{"formula": "PbMgO3", "sg": "R3c", "xc": "PBEsol, harmonic", "softest optical mode frequency at q = 0 in GGA-PBEsol (negative if unstable) [cm⁻¹]": 129, "PBEsol maximum zone-center phonon frequency without the nonanalytic term [cm⁻¹]": 563, "lowest phonon frequency at cell-doubling q-points (PBEsol, negative if imaginary) [cm⁻¹]": 77, "most negative phonon frequency (PBEsol, 0 if no imaginary modes) [cm⁻¹]": 0, "maximum phonon frequency (PBEsol) [cm⁻¹]": 585, "mean vibrational frequency calculated with the PBEsol functional [cm⁻¹]": 328}
{"formula": "tetragonal Y4Mn3I", "sg": "I4/mmm", "xc": "PBE", "ΔHf [eV per atom]": 0.2}